DFT results

Ni3Cu3Li4Te2O16 (Cm, #8); r2SCAN (remark: the magnetic order is undecided); magnetization M 0.11 μB/atom
Sn3Be8WSi4P16 (I-4, #82); r2SCAN (remark: the magnetic order is undecided); magnetization M 0.06 μB/atom
SnHf2Sb3 (P-4m2, #115); r²SCAN+rVV10; magnetization M 0.00 μB/atom
TiNi8Pb7I8O48 (P1, #1); HSE06 (remark: the magnetic order is undecided); magnetization M 0.00 μB/atom
trirutile-type TiLi2F6; HSE06; magnetization M 0.00 μB/atom
PdAsS (P213); r2SCAN; magnetization M 0.00 μB/atom
Cd2SrSb2 (P-3m1, #164); r²SCAN+rVV10; magnetization M 0.00 μB/atom
IrFe3Zr2 (R-3m, #166); r2SCAN; magnetization M 1.10 μB/atom
Hg4MnGa2Te8 (I-4m2); r²SCAN+rVV10; magnetization M 0.00 μB/atom
AgSc3 (Imma, #74); r2SCAN; magnetization M 0.00 μB/atom
Sc3SbS (C2/c); r²SCAN+rVV10; magnetization M 0.00 μB/atom
BeZn7Cu16Ge8S32 (P-42m, #111); r²SCANh; magnetization M 0.00 μB/atom
GdNi12B6 (R-3m); r2SCAN (remark: the magnetic order is undecided); magnetization M 0.00 μB/atom
ZrHf2N2 (R-3m, #166); r²SCAN+rVV10; magnetization M 0.00 μB/atom
HfGeTe4 (Cmc21, #36); vdW-DF-cx; magnetization M 0.00 μB/atom
WAl8Sc7F48 (R-3, #148); r2SCAN (remark: the magnetic order is undecided); magnetization M 0.05 μB/atom